Computed values

Li3PTeSe3 in Cm | r2SCAN | static permittivity: 8.1
Sr2Al2Si2PN5 in P1 | PBEsol | static permittivity: 14.6
Au2SiS3 in Cc | PBEsol | static permittivity: 11.7
NaHF2 in Pnnm | r2SCAN | static permittivity: 5.0
CuGaSiSe4 in I-4 | r2SCAN | static permittivity: 9.8
LiTaIrAl in F-43m, +1.5% biaxial strain in the (001) plane | PBEsol (remark: doubtful) | static permittivity: 34.0
CsLiCdS2 in P3m1 | PBEsol | static permittivity: 9.5
ordered ZnSiP0.5Sb1.5 in C2 | PBEsol (remark: doubtful) | static permittivity: 17.1